transition state of the gas-phase silylation Mo((CH3)3CN)2Cl2 + Si2H6 → Mo((CH3)3CN)2(SiH3)Cl + SiH3Cl, singlet path / ωB97X-D3(BJ) / Si-Cl distance (forming bond) 2.59 Å / Si-Cl Mayer bond order (forming bond) 0.34
pre-reactive complex for the silylation reaction ReCl5 + Si2H6 → Re(SiH3)Cl4 + SiH3Cl in the gas phase, triplet / ωB97X-V / Si-Cl distance (bond that the reaction forms) 3.57 Å / Si-Cl Mayer bond order (bond that the reaction forms) 0.00
activated complex through which RhHCl2 and SiH4 exchange ligands in the gas phase to form RhH2Cl and SiH3Cl, triplet path / ωB97X-D3(BJ) / Si-Cl distance (forming bond) 2.41 Å / Si-Cl Mayer bond order (forming bond) 0.58
reactant complex of the gas-phase ligand exchange Ni(tmeda)Cl2 + SiH2I2 → Ni(tmeda)ClI + SiH2ClI, triplet; tmeda: tetramethylethylenediamine / ωB97X-V / Si-Cl distance (bond that the reaction forms) 3.37 Å / Si-Cl Mayer bond order (bond that the reaction forms) 0.08
transition state for the gas-phase protolysis reaction SiCl2(NH2)2 + NH3 → SiCl(NH2)3 + HCl, singlet path / ωB97X-D3(BJ) / Si-Cl distance (breaking bond) 3.36 Å / Si-Cl Mayer bond order (breaking bond) 0.10 / H-N distance (breaking bond) 1.29 Å / H-N Mayer bond order (breaking bond) 0.42 / Si-N distance (forming bond) 1.78 Å / Si-N Mayer bond order (forming bond) 0.98
pre-reactive complex for gas-phase ligand exchange between SnCl2 and SiH(CH3)3 to form SnHCl and SiCl(CH3)3, singlet / ωB97X-D3(BJ) / Si-Cl distance (bond that the reaction forms) 3.74 Å / Si-Cl Mayer bond order (bond that the reaction forms) 0.00